DFT results

compound; space group; case; functional; cell volume per atom [A^3/atom]
trigonal Pt2In3; P-3m1; -1% [11-20] uniaxial strain; SevenNet-0 (machine-learned potential); 21
rhombohedral AuVF6; R-3; -; r2SCAN; 14